First-principles data

When NaNp₂Br₈ (P1̄) is calculated with r²SCAN+rVV10, the nearest neighbours (Np–Br) is 2.74 Å and the nearest neighbours (Na–Br) is 2.78 Å.

We ran r2SCAN on Ba₂Cu₃MgF₁₄ (P1̄) and found that its shear modulus is 26.7 GPa, its Young's modulus is 71.0 GPa, its Poisson ratio is 0.33, its density is 4.96 g/cm³, its hydrostatic bulk modulus is 66.1 GPa and its universal anisotropy index is 1.0.

When Tb3ReO7 (Amm2) is calculated with r2SCAN, the largest spin moment within a sphere without 4f moments is 0.82 μB and the best other order less best altermagnet is -58 meV per magnetic atom.

We ran r²SCAN+U on KTl₂MoF₆ (Fm3̄m) and found that its mean Bader basin volume (K) is 16.8 Å³, its mean Bader basin volume (Tl) is 31.4 Å³, its mean Bader basin volume (Mo) is 12.2 Å³ and its mean Bader basin volume (F) is 15.6 Å³.

We ran r2SCAN on BaRhPdAl₅ (Imm2) and found that its width of hyperbolic range is 0.00 eV and its mean interband ε2 from 800 to 2500 nm is 35.

We ran r²SCAN+U shifted to the HSE06 gap on CeMn₂SnO₆ (R3) and found that its refractive index at 589 nm (across c) is 2.31 and its refractive index at 589 nm (along c) is 2.24.

We ran r²SCAN shifted to the HSE06 gap on CaIr₂P₂ (P3₂21) and found that its computed onset above band gap is 0.00 eV, its onset of direct absorption at 10 per μm is 0.89 eV, its direct absorption at 589 nm is 55 per μm and its efficiency of an ideal solar cell 0.5 μm thick by direct absorption is 24.2 %.

We ran r2SCAN on SrAuIn4 (Pmma) and found that its wavelength (dip in reflectance) is 620 nm and its reflectance (dip in reflectance) is 69 %.

We ran r2SCAN on Sc2HfPt3 (Immm) and found that its nearest neighbours (Hf–Pt) is 2.72 Å and its nearest neighbours (Sc–Pt) is 2.74 Å.

When BaAu₃Si (P4/nmm) is calculated with r2SCAN, the bulk modulus is 79 GPa.

We ran r2SCAN on Y₃SeS₂ (P3̄m1) and found that its reflectance (450 nm) is 35 %, its reflectance (550 nm) is 70 %, its reflectance (633 nm) is 81 % and its reflectance (650 nm) is 82 %.

We ran r2SCAN on Ba₂AlNbS₆ (R3̄m) and found that its density is 4.22 g/cm³.

We ran HSE06 on Sr₂Zn₂Sb₃ (C2/m) and found that its computed least direct gap is 0.43 eV, its computed band gap with spin-orbit coupling is 0.30 eV and its computed least direct gap with spin-orbit coupling is 0.37 eV.

We ran r²SCAN+U+rVV10 on GeV₂Br₆ (C2/m) and found that its nearest neighbours (V–Br) is 2.65 Å and its nearest neighbours (Ge–Br) is 2.78 Å.

We ran r2SCAN on PtAgSb (F-43m) and found that its energy of formation is -0.2 eV per atom.

When Mn₂GaCrO₆ (P1) is calculated with r²SCAN+U, the bulk modulus is 205 GPa.

When Tl₂CaThTe₄ (P2/m) is calculated with r²SCAN+rVV10, the distance to the next valence band is 0.76 eV.

We ran r2SCAN on ZrTi₂Rh₃ (P4/mmm) and found that its colour CIELAB (L*) is 76, its colour CIELAB (a*) is 3, its colour CIELAB (b*) is 4 and its colour CIELAB (C*) is 5.

We ran r2SCAN on Sr₃PtSn₂ (Pnma) and found that its mean Bader basin volume (Sr) is 22.7 Å³, its mean Bader basin volume (Pt) is 33.8 Å³ and its mean Bader basin volume (Sn) is 47.9 Å³.

We ran r²SCAN+rVV10 on Tl2PbI2Cl2 (I4/mmm) and found that its energy above hull is 81 meV/atom, its cohesive energy is 2.87 eV/atom, its density is 5.85 g/cm³ and its formation energy with spin-orbit coupling is -0.869 eV/atom.

We ran r2SCAN on Y₂Au₄Zn₅ (Fmmm) and found that its states at the Fermi level is 0.27 per eV per atom.

We ran r²SCAN+U on CaCuCmO₃Cl (P4/nmm) and found that its net moment is 0.00 μB per formula unit.

When MnNi₆Rh₅ (Immm) is calculated with r2SCAN, the resistivity times mean free path along worst axis is 10.0 ×10⁻¹⁶ Ω m² and the spin polarisation of current is 51 %.

When Hf₆ZnSb₂ (P6̄2m) is calculated with r2SCAN, the unscreened plasma energy of free electrons is 2.82 eV, the least unscreened plasma energy over polarisations is 1.78 eV, the lowest plasmon is 17.76 eV, the sunlight absorbed by an opaque piece is 47 %, the daylight through a 10 nm film is 23 % and the width of hyperbolic range is 0.00 eV.

We ran r2SCAN on Li₂ScGaCl₆ (R3) and found that its electron mass (in the ab plane) is 6.8 m_e and its electron mass (along c) is 6.1 m_e.

When TiFeRh₄Zn₂ (P4/mmm) is calculated with r2SCAN, the site moments (Ti) is -0.21 μB, the site moments (Fe) is 3.42 μB and the site moments (Rh) is 0.37 μB.

We ran r²SCAN+rVV10 on KHgAs (P6₃/mmc) (remark: metallic, and in good metals electrons carry most of the heat) and found that its bulk over shear modulus is 1.60, its longitudinal sound speed is 3.11 km/s, its transverse sound speed is 1.82 km/s, its mean sound speed is 2.02 km/s, its Debye temperature is 195 K and its minimum lattice thermal conductivity is 0.40 W/(m K).

We ran HSE06 on CeBiBr6 (C2/m) and found that its computed least direct gap is 3.88 eV.

We ran r²SCAN+U on Na₃Ag₃CuF₈ (C2/m) and found that its energy of formation is -2.0 eV per atom.

When CoNi₄ (I4/m) is calculated with r2SCAN, the net moment is 1.0 μB per atom.

When Cs₃NaU₃S₈ (R3̄m) is calculated with HSE06, the computed least direct gap is 2.37 eV.

We ran r2SCAN on Y2O2(CN2) (P63/mmc) and found that its mean electron mass is 0.83 electron masses.